First-principles data

Task: estimate the scalar-relativistic r2SCAN result for an isolated pair of neutral Ca and Y atoms (lowest electronic state found, head-on collision, by centre-of-mass energy) (remark: not checked against measurements).
Answer: distance of closest approach (at 1000 eV) 0.560 Å and distance of closest approach (at 3000 eV) 0.3841 Å

Q: What does PBEsol on r2SCAN geometries give for Ga_Al at the (110) APB in rhodium aluminide (RhAl) in Pm3̄m, cubic (R = 1/2[11̄1], after in-plane sliding away from the ideal structure) (remark: not checked against measurements)?
A: The segregation energy (on the site nearest the fault plane, negative if bound) is -0.213 eV.

Q: What does r2SCAN-D4//ωB97X-D3(BJ) give for an intermediate of the gas-phase ligand exchange RhCl(CO)2 + Al(N(CH3)2)3 → Rh(N(CH3)2)(CO)2 + Al(N(CH3)2)2Cl (singlet, both breaking and forming bonds present) (remark: not checked against measurements)?
A: The enthalpy at 298 K relative to the separated reactants is -236.8 kJ/mol.

Task: estimate the ωB97X-D3(BJ) result for gaseous AlH2(SiH3) (name: dihydrido(silyl)aluminium).
Answer: Al-H distance (center to ligand) 1.586 Å, Al-Si distance 2.443 Å, H-Al-H angle 119 degrees, smallest H-Al-Si angle 120 degrees and largest H-Al-Si angle 122 degrees